Calculated properties

Q: What does evGW0@r2SCAN give for SrH2CaO2BrCl in Cm?
A: The calculated minimum direct energy gap is 7.612 eV.

Task: estimate the DFT (PBEsol) result for rhombohedral SrSn3S4 in R-3m (remark: doubtful: the gap is so narrow that the bands may be crossed or inverted).
Answer: calculated minimum direct energy gap 0.088 eV

Q: What does evGW@r2SCAN give for trigonal ordered HgBeS0.5Se1.5 in P3m1 (on the lattice of Cd2Be2SSe3)?
A: The calculated minimum direct energy gap is 1.001 eV.

Task: estimate the r2SCAN meta-GGA result for NaLuO2 in I41/amd.
Answer: calculated minimum direct energy gap 4.598 eV

Task: estimate the HISS result for rhombohedral Ga2Al5P4As3 in R3m (on the lattice of Ga2Al5P4Sb3).
Answer: calculated minimum direct energy gap 1.924 eV

Task: estimate the HISS+SOC result for monoclinic Sn6S2SeTe3 in C2/m (remark: doubtful: the gap is so narrow that the bands may be crossed or inverted).
Answer: calculated minimum direct energy gap 0.110 eV

Task: estimate the HSE06+D3 result for alpha-tungsten(VI) chloride.
Answer: calculated minimum direct energy gap 2.868 eV

Task: estimate the HSE06 hybrid DFT result for rhombohedral ZnHOF in R3m (started as Cm).
Answer: calculated minimum direct energy gap 5.152 eV

Task: estimate the HSE06 hybrid DFT result for tetragonal ordered GaAs0.5Sb0.5 in P-4m2 (+2.25% biaxial strain in the (001) plane, other dimensions held).
Answer: calculated minimum direct energy gap 0.509 eV
Measurements on unstrained GaAs0.5Sb0.5 (alloy, F-43m) find a band gap of 0.81 eV.

Task: estimate the HSE06 hybrid DFT result for tetragonal LiYS2 in I-42d.
Answer: calculated minimum direct energy gap 4.188 eV

Task: estimate the HSE06 hybrid DFT result for tetragonal Mg2CdO3 in P4/nmm (on the lattice of Mg2ZnO3).
Answer: calculated minimum direct energy gap 3.641 eV

Task: estimate the DFT-LDA result for monoclinic Ag5ScF8 in C2/m.
Answer: calculated minimum direct energy gap 0.569 eV

Task: estimate the GW (G0W0@HSE06) result for orthorhombic RuTeSe in Pmn21.
Answer: calculated minimum direct energy gap 1.526 eV

Q: What does HSE06 hybrid DFT give for Al3PAs2 in Imm2 (+3% biaxial strain in the (001) plane, other dimensions held)?
A: The calculated minimum direct energy gap is 2.403 eV.

Task: estimate the HSE06 hybrid DFT result for tetragonal CaMoSe4 in I41/a (on the lattice of SrMoSe4).
Answer: calculated minimum direct energy gap 0.954 eV

Q: What does revPBE0 give for rhombohedral Ag2Li2SrP2 in R-3m?
A: The calculated minimum direct energy gap is 1.898 eV.